Simulation summary

We ran HSE06 on the (110) surface of IrCo2Al (P4/mmm) (9.2 Å film) and found that its vacuum work function is 4.35 eV.

When a (100)-oriented surface of FeSO$_4$ (Pmn2$_1$) (t$_{film}$ = 5.9 Å) is calculated with r2SCAN (remark: not the ground state), the surface energy per unit area is 0.46 J/m2.

We ran r2SCAN on a neutral V vacancy in V2TaNbO8 (Immm) (36-atom cell) and found that its average outward relaxation of the first-neighbor shell around the defect is 0.198 Å and its maximum atomic displacement in the host lattice is 0.321 Å.

We ran r2SCAN on a (100)-oriented surface of Ga$_2$Al$_5$N$_7$ (C2/m) (t$_{film}$ = 9.1 Å) (remark: doubtful: the cells may differ in a second way, such as a distortion that only some of them made, so their differences needn't come from the stated change) and found that its calculated VBM–CBM gap is 2.44 eV.

We ran r2SCAN on a (11$\bar{2}$0)-oriented surface of YScCTe (P6$_3$mc) (t$_{film}$ = 5.5 Å) and found that its average nearest-neighbor distance is 2.413 Å, its film thickness measured between the outermost atomic centers is 5.039 Å and its minimum interatomic distance is 2.143 Å.

We ran vdW-DF on the (110) surface of BaSr3Zn2 (P4mm) (5.5 Å film) and found that its calculated VBM–CBM gap is 0.00 eV.

We ran r2SCAN on the (101) surface of NbRu5Al4 (P4/mmm) (8.9 Å film) and found that its surface energy per unit area is 2.72 J/m2.

When the neutral $\mathrm{V_{Ca}}$ defect (site 2 of 3) in ordered Sr$_{0.25}$Ca$_{0.75}$Au (P4/mmm) (periodic cell with 32 atoms) is calculated with PBEsol, the DOS near E$_F$ (about ±0.4 eV) is 0.598 states/eV per atom.